## amorphous HfO2 on amorphous Al2O3, O vacancy (charge 0; 3.1 Å into the amorphous Al2O3 from the interface; nearest its centre are Al at 1.6 Å, Al at 1.6 Å and Al at 1.8 Å) in a stack
PBEsol on HSE06 geometries results
remark: atoms' shifts narrowly missed their lab check; one small model of the interface
initial-state Al 2p binding-energy shift caused by the defect (one atom 3.2 Å from the defect's centre): -0.01 eV
initial-state Al 2p binding-energy shift caused by the defect (one atom 3.4 Å from the defect's centre): -0.03 eV
initial-state O 1s binding-energy shift caused by the defect (one atom 3.5 Å from the defect's centre): -0.05 eV
initial-state O 1s binding-energy shift caused by the defect (one atom 3.6 Å from the defect's centre): 0.05 eV